First-principles data

monoclinic ZrO2 [P21/c], Os on Zr's site, charge 0, spin 1, about C1 symmetry, nucleus: Os with 6 O at 1.92 to 2.15 Å, part of the defect and with the most spin
functional: HSE06
remark: transition-metal guests' couplings missed their lab check; much of the isotropic part may be the PAW potential's error; the PAW potential made test molecules' isotropic parts too large; the orbital term is left out, and may be large; the isotropic part lacks core polarization; in a test radical the isotropic part was over 25% off the all-electron value
A_iso(¹⁸⁹Os): -317 MHz